[transition-state theory on rev-vdW-DF2//r2SCAN+rVV10] (101)-oriented alpha-cristobalite SiO2 with a silanol number of 4.9 OH/nm2 (all single silanols), reaction O-Ti(C5H5)(NMe2)2* + NH3 → O-Ti(C5H5)(NH2)(NMe2)* + HNMe2 (co-reactant's ligand exchange; following O-H* + TiCp(NMe2)3 → O-Ti(C5H5)(NMe2)2* + HNMe2; the grafted Ti is bonded to one O of the surface), 1.63 nm² cell (remark: r2SCAN+rVV10 missed its lab check on barriers; a higher saddle may lie on the way): log10(k/s⁻¹) from the adsorbed state at 300 °C = 3.4, log10(k/s⁻¹) from the adsorbed state at 400 °C = 4.6